* Ge (germanium) [Fd$\bar{3}$m], Te dopant on the Ge lattice site at the Shockley partial with 90° between its line and Burgers vector, Burgers vector 1/6⟨112⟩, line along ⟨110⟩, glide plane (111), core structure: glide set, with the double-period reconstruction, one defect per 16.1 Å of line: r2SCAN meta-GGA (remark: not checked against measurements) (+1/0) transition level above the bulk valence band maximum for the defect at the dislocation core 0.20 eV, charge transition level ε(+2/+1) in the bulk, relative to the VBM 0.32 eV
* a-InGaO (In:Ga = 2:1), O atom (bonded to 1 In and 2 Ga; 3.30 Å from the defect) at interstitial H (charge +1; as a hydroxyl; nearest metals In at 2.5 Å, In at 2.7 Å, In at 2.7 Å, In at 2.8 Å and In at 2.9 Å): r2SCAN meta-GGA (remark: such values missed their lab check; a learned potential made the glass) ¹⁷O quadrupolar coupling constant C_Q 5.34 MHz, asymmetry parameter η of the electric field gradient tensor 0.10
* Y$_{2}$Si$_{2}$O$_{7}$ in non-crystalline form, one triplet O2 molecule: r2SCAN on r2SCAN+rVV10 geometries (remark: not checked against measurements; a learned potential made the glass; the search can miss sites where the gas takes an electron or reacts; in some cells a lower path may be missing, or what the saddle joins is unconfirmed, or the barrier is only a lower bound for its path, or the gas is partly an ion, which semilocal DFT favours, or some of the gas's spin passes to the glass, or one of the path's saddles is unconfirmed, so the barrier may be too low, or the top is approximate, as no saddle converged) 5-cell median of the bottleneck energy on the easiest permeation path through the glass, relative to the permeant in vacuum 3.01 eV, activation energy for diffusion, from the most stable site to the top of the easiest path through the glass (median of 5 cells) 2.49 eV
* V_Si near the interface of HfO$_{2}$ over SiO$_{2}$ on Si(110), 2.8 Å into the silicon beneath its SiO$_{2}$-covered top (110) surface (interface 1), position bonded to 4 Si: r2SCAN meta-GGA (remark: one site in one model; one charge is only metastable; the same calculation in HSE06 missed its lab check) 0/-1 CTL with respect to the VBM of Si 1.11 eV, 0/-2 CTL with respect to the VBM of Si 1.03 eV, -1/-2 CTL with respect to the VBM of Si 0.95 eV
* monoclinic HfO2 [P21/c], Ba on Hf's site next to interstitial Cu, in its lowest form at each charge: DD-r2SCAN (remark: the supercell may bias an open shell's anisotropy; not checked against measurements) P$_{min}$ (q = 0), lowest principal value of the elastic dipole tensor P$_{ij}$ (P > 0 for expansion) 26.6 eV, intermediate principal elastic dipole component, charge 0 (sign convention: positive = expansive) 30.1 eV, largest principal value of the elastic dipole tensor in charge state 0 (positive for lattice expansion) 46.6 eV
* Rh (elemental rhodium) [Fm$\bar{3}$m], under uniaxial compression along [110], all other stress components relaxed: r2SCAN meta-GGA interatomic distance of the Rh-Rh neighbours stretched most by the load at 10% strain in compression 2.696 Å
* amorphous InGaZnO4 (cooled at 270 K/ps), In atom (bonded to 5 O; 2.72 Å from the defect) at interstitial H (charge +1; as a hydroxyl; nearest metals Zn at 2.6 Å, In at 2.6 Å, In at 2.7 Å, Zn at 2.9 Å and Ga at 3.2 Å): r2SCAN meta-GGA (remark: such values missed their lab check, which had only other elements; a learned potential made the glass; includes a lasting rearrangement of the glass) indium-115 quadrupolar coupling C_Q 209 MHz, asymmetry parameter η of the electric field gradient tensor 0.80
* the reaction AlClI2* → AlI2* + Cl* on Al-terminated Ni2Al3(10-11): harmonic transition-state theory on RPBE//rev-vdW-DF2 lg(k$_{fwd}$/s⁻¹) at 200 °C 8.6, lg(k$_{fwd}$/s⁻¹) at 300 °C 9.3, lg(k$_{fwd}$/s⁻¹) at 400 °C 9.8, log10 of the reverse rate constant in s⁻¹ at 300 °C, per site at unit coverages 8.8, reactive sticking coefficient at 300 °C (log10) 0.0
* amorphous In2O3, O atom (bonded to 3 In; 3.00 Å from the defect) at an O vacancy (charge 0; the missing O was bonded to 3 In; nearest metals In at 1.8 Å, In at 2.0 Å, In at 2.6 Å, In at 3.5 Å and In at 3.8 Å): r2SCAN meta-GGA (remark: not checked against measurements; a learned potential made the glass; the structure isn't a minimum in HSE06; with the core hole its sign may differ) O 1s binding energy shift without final-state effects, relative to the O average in the defect-free film -0.07 eV, ΔE$_{B}$(O 1s, initial state) with respect to the same site in the defect-free cell 0.31 eV
* Si$_{3}$N$_{4}$ (amorphous, surface NH$_{2}$: 4.3 nm⁻², surface NH: 4.3 nm⁻²), etch step (*N)3Si(NH2) + HCl(g) → (*N)3SiCl + NH3(g) (HCl replacing NH2), Si center with Si-N distances of 1.72, 1.75, 1.77 and 1.77 Å before reaction, 1.72 Å bond cleaved, 1.16 nm² simulation cell: rev-vdW-DF2//r2SCAN+rVV10 (remark: not checked against measurements; its edge-sharing tetrahedra may be unusually reactive; one patch of a glass that a learned potential made; one site of one small amorphous model; the surface is metastable, as it has a lower form) ΔE$_{rxn}$ with reactants and products at infinite separation -0.59 eV, ΔE (separated reactants → adsorbed products) -0.98 eV, desorption energy of the gas-phase product 0.39 eV
* P(CH$_{3}$)$_{3}$/η2-CuAl(001) (Al/Cu-terminated, b < c < a setting), 1.23 nm² surface supercell: rev-vdW-DF2 work function at a coverage of 3.2 per nm² 1.89 eV, mean Bader charge per adsorbate at 3.2 per nm² -0.13 e
* anatase (titanium(IV) oxide), manganese replacing titanium, charge +1, spin 2, about Cs symmetry, nucleus: Mn with 6 O at 1.84 to 1.94 Å, part of the defect and with the most spin: r2SCAN on HSE06 geometries (remark: not checked against measurements; a lower, rearranged state exists; a state with opposed spins is lower; the ground state is unsure) ⁵⁵Mn quadrupole coupling constant C$_{Q}$ 7.34 MHz
* germanium monovacancy near the interface of Al$_{2}$O$_{3}$ with the (001) face of germanium, 4.7 Å into the germanium beneath its Al$_{2}$O$_{3}$-covered top (001) surface (interface 1), position bonded to 4 Ge: HSE06 hybrid DFT (remark: one site in one model; not converged with the cell's size; this method missed its lab check) effective Hubbard correlation energy U of the defect at charge 0 0.41 eV, effective Hubbard correlation energy U of the defect at charge -1 -0.17 eV, effective Hubbard correlation energy U of the defect at charge -2 0.67 eV
* gas-phase dissociation Zr(NMe2)3(OSiH3) → Zr(NMe2)2(OSiH3) + NMe2: B2GP-PLYP-D3(BJ)//ωB97X-D3(BJ) (remark: not checked against measurements) energy required to break the bond at T = 0 K 3.89 eV
* decomposition Al(CH$_{3}$)$_{3}$* → Al(CH$_{3}$)$_{2}$* + CH$_{3}$* at 1.2 iPr-dad nm⁻² precoverage on Al/Ni-terminated NiAl(110), 1.64 nm² cell, iPr-dad: 1,4-diisopropyl-1,4-diazabutadiene: RPBE//rev-vdW-DF2 (remark: the clean surface's cell may differ in width) E$_{TS}$(covered) − E$_{TS}$(clean), both relative to the gas phase 0.49 eV
* 2H-aluminium nitride, zirconium–zinc complex (Zr$_{\mathrm{Al}}$–Zn$_{\mathrm{Al}}$), charge +1, spin 1/2, about Cs symmetry, nucleus: Zr with 5 N at 2.03 to 2.93 Å, part of the defect, 4.98 Å from the atom with the most spin: DD-PBE0 on HSE06 geometries (remark: the isotropic part lacks core polarization) Zr-91 spin-dipolar hyperfine constant A$_{dip}$ (A∥ = A$_{iso}$ + 2A_dip) -1.23 MHz
* Si-Si bond oxidation by peracetic acid in water (Si cluster model Si(OH)$_{3}$-SiH(SiH$_{3}$)$_{2}$), 3 additional explicit water molecules, 1 M etchant, stepwise oxidation: ωB97M-V/SMD//B3LYP-D4 (remark: this method missed its lab check) G$_{rel}$ of the reactant complex (RC) at 25 °C, with the infinitely separated reactants set to zero 11.5 kJ/mol, Gibbs free energy of the first transition state (Si-O bond formation and H transfer) relative to the separated reactants at 25 °C 65.7 kJ/mol, G$_{rel}$ of the 1st intermediate (adduct, T = 25 °C, referenced to separated reactants) 60.6 kJ/mol, relative free energy at 25 °C of the adduct formed as the second intermediate, with the sum of the isolated reactants set to zero 43.0 kJ/mol, Gibbs energy of the third transition state relative to the separated reactants (Si-O forming, Si-Si breaking, O-O breaking and H transfer, 25 °C) 68.3 kJ/mol, ΔG(separated reactants → product complex) at 25 °C -517.9 kJ/mol
* interstitial O near the a-ZrO$_{2}$/a-Al$_{2}$O$_{3}$ interface, 4.3 Å into amorphous ZrO$_{2}$ from interface 1, bonded to 1 O + 2 Zr at charge +2 and to 3 Zr at charge -2: r2SCAN meta-GGA (remark: one site in one model; its depth differs with its charge; the same calculation in HSE06 missed its lab check) ε(0/-2) − E$_{VBM}$, a-ZrO$_{2}$ 1.20 eV
* one H2 molecule on free-standing graphene with a 16-atom hole (four rings, fused as in pyrene) whose 10 rim atoms are replaced by O: rev-vdW-DF2 on r2SCAN+rVV10 geometries (remark: r2SCAN+rVV10 missed its lab check on the few such cases measured; partly strain, at r2SCAN+rVV10's lattice constant; only a gas that has settled in a well meets a barrier) energy of the penetration transition state with respect to the free gas -0.034 eV
* the gas-phase ligand exchange TiHCpCl2 + SiH4 → TiH2CpCl + SiH3Cl: transition-state theory with Eckart tunneling on CCSD(T)//ωB97X-D3(BJ) (remark: not checked against measurements; its basis overbinds saddles with such heavy atoms, so the barrier is probably too low) log10 k$_{HPL}$ at 100 °C (k in cm³/molecule/s) -26.7, log10 k$_{HPL}$ at 200 °C (k in cm³/molecule/s) -24.0, log10 k$_{HPL}$ at 300 °C (k in cm³/molecule/s) -22.2, log10 k$_{HPL}$ at 400 °C (k in cm³/molecule/s) -20.9
* Ge/Ti co-substituted Pca2₁ ZrO$_{2}$ (Ge on 6.25% of cation sites, Ti on 6.25% of cation sites), cell and ions relaxed to zero stress, single Zr$_{28}$Ge$_{2}$Ti$_{2}$O$_{64}$ SQS cell: HSE06 hybrid DFT (remark: the polar phase is strongly distorted; linear only in small fields) mean static dielectric constant at fixed strain 31.2, static relative permittivity ε$_{r}$ along the long axis a at constant strain 20.4, static dielectric constant along b at fixed strain 32.9, static k value along the polar c axis at fixed strain 40.3
* the second intermediate in the aqueous cleavage of the Si-O bond of Si(NH2)(OH)2-OSiH3 (a cluster model of silicon oxynitride) by HF2⁻ with NH4⁺, 3 further explicit waters, etchant at 1 mol/L, its parts already together, associative path; at this point: adduct: ωB97M-V/SMD//B3LYP-D4 WBI of the Si–O bond to the leaving group 0.54, IAO-derived charge of the silicon center 1.87 e, IAO partial charge of the leaving oxygen atom -0.99 e
* gas-phase ligand exchange Rh(EtCp)(chd) + AlH3 → RhH(chd) + AlH2(EtCp), chd: 1,3-cyclohexadiene: r2SCAN-D4//ωB97X-D3(BJ) (remark: not checked against measurements) TS enthalpy at 298 K relative to separated reactants (singlet pathway, step 1 of 2) -0.4 kJ/mol
* alpha-quartz germanium(IV) oxide [P3$_{1}$21], magnesium replacing germanium, charge +2, spin 2, about C1 symmetry, nucleus: Ge with 4 O at 1.72 to 1.82 Å, 3.42 Å from the atom with the most spin: HSE06 hybrid DFT (remark: a lower, rearranged state exists; the ground state is unsure; the isotropic part lacks core polarization) ⁷³Ge principal hyperfine coupling constant of smallest magnitude 4.17 MHz, ⁷³Ge principal hyperfine coupling constant of intermediate magnitude 4.26 MHz, ⁷³Ge principal hyperfine coupling constant (largest in magnitude) 4.46 MHz